Computed values

- ordered Cd₀.₅Hg₀.₅S [No. 156], under biaxial strain of +1.5% in the (0001) plane: PET-OMAD-S (machine-learned potential) (remark: without LO-TO splitting) highest zone-center phonon frequency 284 cm⁻¹
- HfSSe [No. 156], [11-20] axis strained uniaxially by +1%: PBE+D3(BJ) (remark: without LO-TO splitting) highest zone-center phonon frequency 302 cm⁻¹